{"compound": "tetragonal Ni₁₂P₅", "system": "crystal structure from r2SCAN", "method": "HSE06", "resistivity–mean free path product for transport along a, constant-λ approximation [×10⁻¹⁶ Ω m²]": 20.2, "ρλ along the c axis at constant λ [×10⁻¹⁶ Ω m²]": 12.3, "product of bulk resistivity and electron mean free path ρ_0λ (constant λ, conductivity averaged over directions) [×10⁻¹⁶ Ω m²]": 16.6}
{"compound": "freestanding Hf₀.₅Zr₀.₅O₂ membrane with (011) faces and 8 cation layers, derived from the polar oIII polymorph (Pca2_1)", "system": "polar axis: c, ordering: alternate Hf and Zr planes, adsorbate loading per face: 1 HCl per 37 Å²", "method": "PBEsol on r2SCAN+rVV10 geometries", "remark": "not checked against measurements", "parent-crystal ΔE vs. bulk monoclinic (P21/c) [meV per cation]": 55.2}